formula & symmetry & functional & volume [A^3/atom] \\
\hline
MgLuCu$_2$ & P4/mmm, no. 123 & WC & 17.1 \\